Formula  System  Theory  Distance from tungsten to the furthest atom in its first coordination sphere [Å]  Lattice strain Δd/d0 of the (001) planes [%]
B19 WIr  +1.5% biaxial strain in the (001) plane  DFT-PBEsol  2.798  -0.900